DFT results

Zr3TiAl8 (R3m); r²SCAN; zz component of the Ti electric-field-gradient tensor in its principal axis system -0.22 ×10²¹ V/m²; EFG asymmetry parameter η at the Ti site 0.00; absolute value of eQV_zz/h at the titanium nucleus 1.33 MHz; highest NQR transition frequency for Ti 0.285 MHz
FeSSe (P2_13); r²SCAN; zz component of the Fe electric-field-gradient tensor in its principal axis system -3.75 ×10²¹ V/m²; EFG asymmetry parameter η at the Fe site 0.00; zz component of the Se electric-field-gradient tensor in its principal axis system 36.2 ×10²¹ V/m²; EFG asymmetry parameter η at the Se site 0.00; zz component of the S electric-field-gradient tensor in its principal axis system 14.1 ×10²¹ V/m²; EFG asymmetry parameter η at the S site 0.00